t-phase Hf₀.₅Zr₀.₅O₂ (space group P42/nmc) with 3.12 cation% Te, fully relaxed, single Zr₁₆Hf₁₅TeO₆₄ SQS by HSE06 on r²SCAN+rVV10 geometries (remark: not checked against measurements) => offset of the highest occupied level from that of the polar Pca2_1 phase, aligned at the anions -0.07 eV, ΔE_CBM vs polar Pca21 phase (anion alignment) 0.17 eV
antipolar o-ZrO₂ (Pbca) with 3.12% Be cation substitution compensated by 1.56% vacancies on the O sublattice, fully relaxed, single Zr₃₁BeO₆₃ SQS by HSE06 on r²SCAN+rVV10 geometries (remark: not checked against measurements) => offset of the highest occupied level from that of the polar Pca2_1 phase, aligned at the anions -0.04 eV, ΔE_CBM vs polar Pca21 phase (anion alignment) 0.15 eV
non-polar orthorhombic (Pbcn) Hf0.5Zr0.5O2 with S on 3.12% of the anion sites, fully relaxed, single Hf₁₆Zr₁₆O₆₂S₂ SQS by HSE06 on r²SCAN+rVV10 geometries (remark: not checked against measurements) => offset of the highest occupied level from that of the polar Pca2_1 phase, aligned at the anions -0.36 eV, ΔE_CBM vs polar Pca21 phase (anion alignment) 0.16 eV
P42/nmc Hf₀.₅Zr₀.₅O₂ containing 12.5 cation% W and compensating cation vacancies on 6.25% of the cation sites, fully relaxed, single Zr₁₄Hf₁₂W₄O₆₄ SQS by HSE06 on r²SCAN+rVV10 geometries (remark: not checked against measurements; the polar phase is strongly distorted; the tetragonal cell is distorted, and is tetragonal only on average) => offset of the highest occupied level from that of the polar Pca2_1 phase, aligned at the anions -0.11 eV, ΔE_CBM vs polar Pca21 phase (anion alignment) 0.01 eV
Co-doped tetragonal (P42/nmc) Hf₀.₅Zr₀.₅O₂ with Co on 3.12% of cation sites and compensating vacancies on 1.56% of O sites, fully relaxed, single Zr₁₆Hf₁₅CoO₆₃ SQS by HSE06 on r²SCAN+rVV10 geometries (remark: not checked against measurements) => offset of the highest occupied level from that of the polar Pca2_1 phase, aligned at the anions 0.07 eV, ΔE_CBM vs polar Pca21 phase (anion alignment) 0.38 eV
Hf₀.₅Zr₀.₅O₂:La,Al (antipolar Pbca, La = 3.12% of cations, Al = 3.12% of cations, compensating V_O = 1.56% of O sites), fully relaxed, single Hf₁₅Zr₁₅LaAlO₆₃ SQS by HSE06 on r²SCAN+rVV10 geometries (remark: not checked against measurements) => offset of the highest occupied level from that of the polar Pca2_1 phase, aligned at the anions -0.05 eV, ΔE_CBM vs polar Pca21 phase (anion alignment) 0.21 eV
tetragonal (P42/nmc) HfO2 with In on 6.25% of the cation sites and Nb on 6.25% of the cation sites, stress-free, one quasi-random Hf28In2Nb2O64 cell by HSE06 on r²SCAN+rVV10 geometries (remark: not checked against measurements; the tetragonal cell is distorted, and is tetragonal only on average) => offset of the highest occupied level from that of the polar Pca2_1 phase, aligned at the anions -0.07 eV, ΔE_CBM vs polar Pca21 phase (anion alignment) -0.02 eV
antipolar orthorhombic (Pbca) HfO2 with Ti on 18.8% of the cation sites, stress-free, one quasi-random Hf26Ti6O64 cell by HSE06 on r²SCAN+rVV10 geometries (remark: not checked against measurements) => offset of the highest occupied level from that of the polar Pca2_1 phase, aligned at the anions -0.09 eV, ΔE_CBM vs polar Pca21 phase (anion alignment) -0.14 eV
monoclinic (P21/c) Hf0.5Zr0.5O2 with Gd on 12.5% of the cation sites and Nb on 12.5% of the cation sites, stress-free, one quasi-random Hf12Zr12Gd4Nb4O64 cell by HSE06 on r²SCAN+rVV10 geometries (remark: not checked against measurements; 4f levels left out) => offset of the highest occupied level from that of the polar Pca2_1 phase, aligned at the anions -0.02 eV, ΔE_CBM vs polar Pca21 phase (anion alignment) -0.18 eV
Fe-doped tetragonal (P42/nmc) HfO₂ with Fe on 18.8% of cation sites and compensating vacancies on 4.69% of O sites, fully relaxed, single Hf₂₆Fe₆O₆₁ SQS by HSE06 on r²SCAN+rVV10 geometries (remark: not checked against measurements; the tetragonal cell is distorted, and is tetragonal only on average) => offset of the highest occupied level from that of the polar Pca2_1 phase, aligned at the anions 0.01 eV, ΔE_CBM vs polar Pca21 phase (anion alignment) 0.19 eV
non-polar Pbcn-phase Hf₀.₅Zr₀.₅O₂:Sn (6.25% cation-site substitution) with uncompensated vacancies on 3.12% of the O sites, fully relaxed, single Hf₁₅Zr₁₅Sn₂O₆₂ SQS by HSE06 on r²SCAN+rVV10 geometries (remark: not checked against measurements) => offset of the highest occupied level from that of the polar Pca2_1 phase, aligned at the anions 1.18 eV, ΔE_CBM vs polar Pca21 phase (anion alignment) 0.19 eV
Be-doped tetragonal (P42/nmc) HfO₂ with Be on 3.12% of cation sites and compensating vacancies on 1.56% of O sites, fully relaxed, single Hf₃₁BeO₆₃ SQS by HSE06 on r²SCAN+rVV10 geometries (remark: not checked against measurements; the tetragonal cell is distorted, and is tetragonal only on average) => offset of the highest occupied level from that of the polar Pca2_1 phase, aligned at the anions -0.12 eV, ΔE_CBM vs polar Pca21 phase (anion alignment) 0.62 eV
P21/c Hf₀.₅Zr₀.₅O₂ with 9.38% of the cations replaced by Co, charge-balanced by O vacancies at 4.69% site concentration, fully relaxed, single Zr₁₅Hf₁₄Co₃O₆₁ SQS by HSE06 on r²SCAN+rVV10 geometries (remark: not checked against measurements) => offset of the highest occupied level from that of the polar Pca2_1 phase, aligned at the anions -0.20 eV, ΔE_CBM vs polar Pca21 phase (anion alignment) 0.19 eV
tetragonal (P42/nmc) Hf0.5Zr0.5O2 with Sn on 12.5% of the cation sites, stress-free, one quasi-random Hf14Zr14Sn4O64 cell by HSE06 on r²SCAN+rVV10 geometries (remark: not checked against measurements) => offset of the highest occupied level from that of the polar Pca2_1 phase, aligned at the anions -0.08 eV, ΔE_CBM vs polar Pca21 phase (anion alignment) 0.06 eV
antipolar orthorhombic (Pbca) ZrO2 with Al on 12.5% of the cation sites and Nb on 12.5% of the cation sites, stress-free, one quasi-random Zr24Al4Nb4O64 cell by HSE06 on r²SCAN+rVV10 geometries (remark: not checked against measurements) => offset of the highest occupied level from that of the polar Pca2_1 phase, aligned at the anions -0.01 eV, ΔE_CBM vs polar Pca21 phase (anion alignment) -0.26 eV
HfO₂:Al,Ce (antipolar Pbca, Al = 12.5% of cations, Ce = 6.25% of cations, compensating V_O = 3.12% of O sites), fully relaxed, single Hf₂₆Al₄Ce₂O₆₂ SQS by HSE06 on r²SCAN+rVV10 geometries (remark: not checked against measurements) => offset of the highest occupied level from that of the polar Pca2_1 phase, aligned at the anions -0.03 eV, ΔE_CBM vs polar Pca21 phase (anion alignment) 0.01 eV
antipolar orthorhombic (Pbca) ZrO2 with Mg on 9.38% of the cation sites and compensating vacancies on 4.69% of the O sites, stress-free, one quasi-random Zr29Mg3O61 cell by HSE06 on r²SCAN+rVV10 geometries (remark: not checked against measurements; a more distorted form of the stress-free polar phase is lower) => offset of the highest occupied level from that of the polar Pca2_1 phase, aligned at the anions -0.16 eV, ΔE_CBM vs polar Pca21 phase (anion alignment) 0.03 eV
Er-doped tetragonal (P42/nmc) ZrO₂ with Er on 18.8% of cation sites and compensating vacancies on 4.69% of O sites, fully relaxed, single Zr₂₆Er₆O₆₁ SQS by HSE06 on r²SCAN+rVV10 geometries (remark: not checked against measurements; the polar phase is strongly distorted; a more distorted form of the stress-free polar phase is lower; nearer to cubic than to tetragonal; 4f levels left out) => offset of the highest occupied level from that of the polar Pca2_1 phase, aligned at the anions 0.05 eV, ΔE_CBM vs polar Pca21 phase (anion alignment) 0.43 eV
N-doped tetragonal (P42/nmc) Hf₀.₅Zr₀.₅O₂ with N on 6.25% of anion sites and charge-compensating O vacancies on 3.12% of O sites, fully relaxed, single Hf₁₆Zr₁₆O₅₈N₄ SQS by HSE06 on r²SCAN+rVV10 geometries (remark: not checked against measurements) => offset of the highest occupied level from that of the polar Pca2_1 phase, aligned at the anions 0.01 eV, ΔE_CBM vs polar Pca21 phase (anion alignment) 0.26 eV
antipolar o-phase of Hf₀.₂₅Zr₀.₇₅O₂ with space group P 2_1/b 2_1/c 2_1/a (Pbca), fully relaxed, single Zr₂₄Hf₈O₆₄ SQS by HSE06 on r²SCAN+rVV10 geometries (remark: not checked against measurements) => offset of the highest occupied level from that of the polar Pca2_1 phase, aligned at the anions -0.13 eV, ΔE_CBM vs polar Pca21 phase (anion alignment) -0.19 eV
t-phase Hf₀.₅Zr₀.₅O₂ (space group P42/nmc) with 6.25 cation% Ti, fully relaxed, single Hf₁₅Zr₁₅Ti₂O₆₄ SQS by HSE06 on r²SCAN+rVV10 geometries (remark: not checked against measurements) => offset of the highest occupied level from that of the polar Pca2_1 phase, aligned at the anions -0.15 eV, ΔE_CBM vs polar Pca21 phase (anion alignment) 0.32 eV
P21/c ZrO₂ co-doped with 6.25% Gd and 3.12% Ge on the cation sublattice, charge-compensated by vacancies on 1.56% of O sites, fully relaxed, single Zr₂₉Gd₂GeO₆₃ SQS by HSE06 on r²SCAN+rVV10 geometries (remark: not checked against measurements; 4f levels left out) => offset of the highest occupied level from that of the polar Pca2_1 phase, aligned at the anions -0.02 eV, ΔE_CBM vs polar Pca21 phase (anion alignment) -0.01 eV
Hf₀.₅Zr₀.₅O₂:La,Ti (antipolar Pbca, La = 6.25% of cations, Ti = 3.12% of cations, compensating V_O = 1.56% of O sites), fully relaxed, single Zr₁₅Hf₁₄La₂TiO₆₃ SQS by HSE06 on r²SCAN+rVV10 geometries (remark: not checked against measurements) => offset of the highest occupied level from that of the polar Pca2_1 phase, aligned at the anions -0.02 eV, ΔE_CBM vs polar Pca21 phase (anion alignment) 0.06 eV
antipolar orthorhombic (Pbca) Hf0.5Zr0.5O2 with Sc on 18.8% of the cation sites and compensating vacancies on 4.69% of the O sites, stress-free, one quasi-random Hf13Zr13Sc6O61 cell by HSE06 on r²SCAN+rVV10 geometries (remark: not checked against measurements; the polar phase is strongly distorted; a more distorted form of the stress-free polar phase is lower) => offset of the highest occupied level from that of the polar Pca2_1 phase, aligned at the anions -0.03 eV, ΔE_CBM vs polar Pca21 phase (anion alignment) 0.10 eV